crystal, symmetry, system, method, remark, E_form [eV]
tetragonal GaRh4Sc2Zn, "P4/mmm, tetragonal", "neutral gallium-site vacancy, 32-atom cell, from the pure elements", BEEF-vdW, doubtful: it includes the strain energy of another functional's geometry, 3.56